{"formula": "atomic F adsorbed on fluorinated rutile GeO2(110), with 5.6 terminal F and 5.6 bridging F per nm²", "case": "coverage of 0.93 nm⁻²", "xc": "r²SCAN+rVV10", "smallest interatomic distance between non-bonded adsorbate F and surface F atoms [angstrom]": 2.20}